Simulation summary

Crystal  Symmetry  System  Method  Remark  Result
2H-aluminium nitride  -  Hf atom occupying an Al lattice site paired with a C atom occupying a N lattice site, charge -1, spin 1/2, about Cs symmetry, nucleus: Hf with 1 C at 2.05 Å and 3 N at 2.06 to 2.14 Å, part of the defect and with the most spin  DD-PBE0 on HSE06 geometries  hardly checked against measurements for such a metal; the orbital term is left out, and may be large; the isotropic part lacks core polarization  isotropic ¹⁷⁷Hf hyperfine coupling a 88.4 MHz; axial ¹⁷⁷Hf hyperfine coupling b (A∥ = a + 2b) 23.6 MHz
ordered Ga₀.₂₅Al₀.₇₅P  P4̄3m  interstitial Ni atom, chemically ordered alloy  r2SCAN  -  distance from the Ni atom to its nearest neighbour, P (charge +2) 2.33 Å; distance from the Ni atom to its nearest neighbour, P (charge +1) 2.34 Å
gaseous CrO2H(NMe2)  -  name: (dimethylamido)hydridodioxochromium  ωB97M-V//ωB97X-D3(BJ)  spin-contaminated  change in the cation's energy on relaxing from the neutral's geometry (the cation is rearranged) -3.41 eV
unpassivated Ge(100) p(2×2) surface with buckled dimers  -  reaction SiCl3* → SiCl2* + Cl* (further dissociation; following Si2Cl6 → SiCl3* + SiCl3*; the grafted Si is bonded to one Ge of the surface; SiCl3 = trichlorosilyl), lateral cell area of 1.28 nm²  r²SCAN+rVV10  not checked against measurements  reaction energy 0.16 eV; reaction energy (to the product, at the best site found) -0.10 eV
interstitial O₂ in low-density a-InGaZnO₄ (5.53 g/cm³)  -  -  HSE06  a learned potential made the glass; not checked against measurements; it may sooner change its charge at most sites; a lower hop is often missed; one hop doesn't show how mobile it is  standard deviation over sites beside voids of the lowest single-hop barrier (charge 0, O2 moves to another place) 0.98 eV
(100) surface of Si₀.₅Ge₀.₅ in the 2×1 reconstruction with one H at each end of every dimer  -  etch step (*Si)SiH3 → *SiH + SiH2(g) (SiH2 leaving; once the site has reacted with 2 H2), reactive Si, pre-reaction bond lengths H 1.48, H 1.48, H 1.49, Si 2.35 Å, 1.48 Å and 2.35 Å bonds broken, 1.22 nm² supercell  HSE06-D3(BJ)//r²SCAN+rVV10  its k-points omit Γ, so the gap may be too wide; one random arrangement of the alloy  theoretical gap of the thin slab with its surface states (before the step) 2.20 eV; highest occupied level of the slab (before the step, relative to vacuum) -5.29 eV; lowest unoccupied level of the slab (before the step, relative to vacuum) -3.09 eV
monoclinic zirconium oxide  P2₁/c  Ta atom occupying a Zr lattice site paired with a La atom occupying a Zr lattice site, charge -1, spin 1/2, about C1 symmetry, nucleus: Zr with 7 O at 2.02 to 2.29 Å, 3.96 Å from the atom with the most spin  HSE06  hardly checked against measurements for such a metal; the isotropic part lacks core polarization  axial ⁹¹Zr hyperfine coupling b (A∥ = a + 2b) 0.87 MHz
hydroxylated bixbyite In2O3(111), with 3.4 bridging OH per nm²  -  reaction O-H* + SnBr4 → O-SnBr3* + HBr (first ligand exchange), 1.78 nm² cell  transition-state theory on HSE06-D3(BJ)//r²SCAN+rVV10  r2SCAN+rVV10 missed its lab check on barriers; a lower path may exist; the products lie above the transition state; the saddle may be that of another motion  log10 of the rate constant of crossing the barrier in s⁻¹ (from an intermediate, 100 °C) -11.0; log10 of the rate constant of crossing the barrier in s⁻¹ (from an intermediate, 200 °C) -5.8; log10 of the rate constant of crossing the barrier in s⁻¹ (from an intermediate, 300 °C) -2.5; log10 of the rate constant of crossing the barrier in s⁻¹ (from an intermediate, 400 °C) -0.1
amorphous GaZnO_x (Ga/Zn = 1/5)  -  O atom (bonded to 1 Ga and 3 Zn; 3.41 Å from the defect) at an O vacancy (charge 0; the missing O was bonded to 2 Ga and 1 Zn; nearest metals Ga at 1.6 Å, Ga at 1.8 Å, Zn at 2.5 Å, Zn at 3.0 Å and Zn at 3.4 Å)  LAK on r²SCAN geometries  such values missed their lab check; a learned potential made the glass  quadrupole coupling C_Q of ¹⁷O 2.66 MHz
second intermediate (Int2) in aqueous F⁻ cleavage of the Si-Ge bond in the Si(GeH₃)(OH)₂-GeH₃ SiGe cluster model  -  no further explicit waters, etchant at 1 mol/L, associative path; at this point: with the bond broken and a new group on the center  B3LYP-D4/C-PCM  -  Si-Ge distance (bond to the leaving group) 4.135 Å; Si-F distance (new bond) 1.632 Å; angle between the new bond and the bond to the leaving group 98 degrees
gas-phase ligand-exchange reaction RuHCl₃ + SiH₄ → RuH₂Cl₂ + SiH₃Cl  -  -  ωB97X-D3(BJ)  -  Ru-H distance (new bond in the first product) 1.54 Å; Ru-H Mayer bond order (new bond in the first product) 0.95; Hirshfeld charge on the Ru in the first product 0.44 e; Si-Cl distance (new bond in the second product) 2.05 Å; Si-Cl Mayer bond order (new bond in the second product) 1.13; Hirshfeld charge on the Si in the second product 0.34 e
gaseous VCl3(NiPr2)  -  name: trichloro(diisopropylamido)vanadium  ωB97X-D3(BJ)  -  zero-point energy 5.479 eV
amorphous HfO₂ on an amorphous In₃GaZn₂O₈ substrate  -  Zn atom (bonded to 1 H at 1.79 Å and 3 O at 1.90 to 1.98 Å; bonded to the added H; 1.4 Å into the amorphous In3GaZn2O8 from the interface) at an O vacancy with added 2 H (charge +2; 0.4 Å into the amorphous In3GaZn2O8 from the interface) in a stack  r²SCAN ΔSCF on HSE06 geometries  atoms' shifts narrowly missed their lab check; one small model of the interface  core-level Zn 2p binding-energy shift (relative to the same atom without the defect) 1.04 eV
BCl₃* → BCl₂* + Cl* on Rh(100)  -  -  harmonic transition-state theory on optB88-vdW//rev-vdW-DF2  the same calculation in rev-vdW-DF2 missed its lab check on barriers  log10 of the forward rate constant in s⁻¹ (200 °C) 13.0; log10 of the forward rate constant in s⁻¹ (300 °C) 13.0; log10 of the forward rate constant in s⁻¹ (400 °C) 13.0; log10 of the backward rate constant in s⁻¹ (300 °C, per site at unit coverages) 3.9; log10 of the reaction probability per collision from the gas (300 °C) 0.0
intermediate on the aqueous ClO⁻ oxidation pathway for the Si-Si bond of the SiH₂F-SiH₃ silicon cluster  -  3 further explicit waters, etchant at 1 mol/L, multistep oxidation; at this point: adduct  B3LYP-D4/C-PCM  -  Si-Si distance (bond to the leaving group) 2.369 Å; Si-O distance (new bond) 1.876 Å; angle between the new bond and the bond to the leaving group 85 degrees
regular N atom near the interface of nitrided SiO2 on the polar faces of 4H-SiC  -  1.0 Å into the 4H-SiC from interface 2, the C face, (000-1), of 4H-SiC against nitrided SiO2, total charge +1, reaction: H in a bond of the channel → H on the interface's N  HISS + transition-state theory with a kT/h prefactor  one path at one site in one model; not checked against measurements  log10 of the zero-point-corrected reverse rate per second (at 125 °C) 3.0; log10 of the zero-point-corrected reverse rate per second (at 400 °C) 7.3
Ir(EtCp)(chd) adsorbed on Ir(211) precovered with 7.7 CO per nm²  -  1.82 nm² cell, chd: 1,3-cyclohexadiene  rev-vdW-DF2  an adsorbate's ring lies on the surface, and has nearly left its metal  shortest bond from adsorbate Ir to surface Ir 2.64 Å; shortest bond from adsorbate C to surface Ir 2.12 Å; longest C-C bond length within the adsorbate 1.53 Å; longest Ir-C bond length within the adsorbate 2.49 Å
elementary step CH₃N(CH)CH* → CH₃NCH* + CH* on RuAl(110) with mixed Al/Ru termination  -  -  harmonic transition-state theory on optB88-vdW//rev-vdW-DF2  the same calculation in rev-vdW-DF2 missed its lab check on barriers  log10 of the forward rate constant in s⁻¹ (200 °C) 7.8; log10 of the forward rate constant in s⁻¹ (300 °C) 8.7; log10 of the forward rate constant in s⁻¹ (400 °C) 9.4; log10 of the backward rate constant in s⁻¹ (300 °C, per site at unit coverages) -1.4
hydroxylated m-HfO₂(1̄11) with 2.3 terminal and 2.3 bridging OH groups per nm²  -  band of the bend of OH bonded to two Hf (the higher in wavenumber of 2 such; 2 modes per cell) at the reacting site before the step O-H* + Si2Cl6 → O-Si(SiCl3)Cl2* + HCl (SiCl3 = trichlorosilyl), A_cell = 1.3 nm²  PBEsol  such values missed their lab check in r2SCAN+rVV10  harmonic wavenumber (intensity-weighted mean) 1139 cm-1
Al(C₂H₅)₃ adsorbed on Al/Cu-terminated η2-CuAl (001) (b < c < a axis convention)  -  -  optB88-vdW//rev-vdW-DF2  the same calculation in rev-vdW-DF2 missed its lab check on binding energies; some starts fell apart, so it may be short-lived  harmonic free energy of adsorption at 10 Pa (200 °C) -0.11 eV; harmonic free energy of adsorption at 10 Pa (300 °C) 0.18 eV; harmonic free energy of adsorption at 10 Pa (400 °C) 0.47 eV
S_Si–H complex near the Si(001)/SiO₂ interface  -  4.0 angstroms inside the silicon from interface 1  HSE06  one site in one model; shallow levels aren't counted  stable charge across the gap of Si 1 e
cyclo[CCH2CHCHCHCH2CH2CH] adsorbed on Al/Cu-terminated θ-CuAl2(101)  -  -  rev-vdW-DF2  -  shortest bond from adsorbate C to surface Al 2.00 Å; shortest bond from adsorbate C to surface Cu 2.18 Å; longest C-C bond length within the adsorbate 1.54 Å
ruthenium metal  P6₃/mmc  Ru vacancy paired with an interstitial N atom  r2SCAN  not checked against measurements  formation energy relative to that of N's most stable site 1.52 eV
clean wz-ZnO(101̄0) surface  -  F atom (in ClF2; bonded to Cl, and to Zn of the surface) of reacted ClF3 (split into ClF2 (on O and Zn) and F (on Zn)), 0.75 nm⁻² coverage  r²SCAN ΔSCF on r²SCAN+rVV10 geometries  not checked against measurements; other products may be lower  initial-state part of the F 1s shift (relative to F bonded to Cl in gaseous ClF3, a mean over 3 such atoms) -1.19 eV